Lu2MnSe4 (I41/amd), Zr substituting for Lu, 1 in 8
functional: DFT (r2SCAN)
remark: doubtful: the moment doesn't fit the electron count, so bands are partly filled on this k-mesh
total spin magnetic moment of the cell: 20.67 Bohr magnetons
largest local magnetic moment (spin contribution): 4.377 Bohr magnetons

Y4ZnGa3 (Imm2), (010) surface plane, 6.4 Å thick
functional: DFT (r2SCAN)
vacuum work function: 3.36 eV

Sc3InN4 (Cmmm), O substituting for N (site 3 of 4), 1 in 16
functional: DFT (r2SCAN)
length of lattice vector a: 6.417 Å
lattice parameter b: 12.86 Å
c-axis lattice parameter: 4.531 Å
mean distance between the dopant and its 6 nearest neighbours: 2.321 Å
atomic volume change ΔΩ/Ω_0: -0.253 %

Ca4Al3Si (Pmm2)
functional: DFT (r2SCAN)
average DOS within approximately ±0.4 eV of the Fermi level: 0.548 states/eV per atom